Computed values

Within r2SCAN meta-GGA, FePd7 (Fm-3m) is found to have a DOS near E_F (about ±0.4 eV) of 0.984 states/eV per atom, a spin polarization near the Fermi level of -50.03 % and a largest local magnetic moment (spin contribution) of 3.633 μB.